[AM05] LaCuOSe (lanthanum copper oxyselenide) [P4/nmm, no. 129]: reciprocal of the direction-averaged inverse hole effective mass = 0.580 m_e [experiment: LaCuOSe (P4/nmm): hole mass 1.6 m_e (film, 1.7e+21 carriers per cm³, Mg-doped, degenerate, Drude analysis with Hall data, free-carrier absorption)]
[mBJ] ordered Ge0.5Si0.5O2 [Cmmm, no. 65], (001) plane strained biaxially by +1%: reciprocal of the direction-averaged inverse hole effective mass = 1.500 m_e
[GGA-PBEsol] GeSi2N4 [Pm, no. 6], ε_[100] = +3%, uniaxial: reciprocal of the direction-averaged inverse hole effective mass = 1.188 m_e, uniaxial stress (+ tensile, − compressive) = 8.110 GPa
[GGA-PBEsol] ordered AlP0.75As0.25 [Pm, no. 6], +1.5% biaxial strain parallel to (100), zero out-of-plane strain (remark: doubtful): reciprocal of the direction-averaged inverse hole effective mass = 0.320 m_e
[DFT-LDA] Ga4Al2SbPAs4 [C2, no. 5], (001) plane strained biaxially by -1%: reciprocal of the direction-averaged inverse hole effective mass = 0.112 m_e
[DFT-LDA] ordered Sc0.5In0.5N [Pmn2_1, no. 31], ε_[001] = +2.4%, uniaxial: reciprocal of the direction-averaged inverse hole effective mass = 1.008 m_e, strain energy per atom = 2.060 meV atom⁻¹, uniaxial stress (+ tensile, − compressive) = 1.996 GPa
[GGA-PBEsol] ordered Cd0.25Mg0.5Zn0.25O [Pm, no. 6], +3.38% shear, axes [010] and [001]: reciprocal of the direction-averaged inverse hole effective mass = 1.013 m_e, strain energy per atom = 1.535 meV atom⁻¹, shearing stress (τ) = 1.131 GPa
[GGA-PBE] Li4SbTaO6 [C2, no. 5] (remark: doubtful): reciprocal of the direction-averaged inverse hole effective mass = 1.984 m_e